formula	symmetry	functional	remark	E$_f$ [eV/atom]
trigonal Mo$_4$S$_3$Se$_3$Te$_2$	#156	rVV10	-	-0.40
orthorhombic ZrTi$_3$B$_4$	#25	HSE06 hybrid DFT	doubtful: it includes the strain energy of another functional's geometry	-0.85